Simulation summary

diamond cubic Si in Fd-3m, Cu on Si's site, charge 0, spin 1/2, about Cs symmetry, nucleus: Si with 3 Si at 2.32 to 2.39 Å and 1 Cu at 2.33 Å, 3.67 Å from the atom with the most spin
functional: PBEsol on HSE06 geometries
remark: not the lowest state that a search found; not HSE06's ground state; a mean over unlike nuclei or directions; may be spin-contaminated; sensitive to the k-mesh; rough, as it's sensitive to the k-mesh; the isotropic part lacks core polarization
isotropic ²⁹Si hyperfine coupling a: 10.9 MHz
axial ²⁹Si hyperfine coupling b (A∥ = a + 2b): 1.80 MHz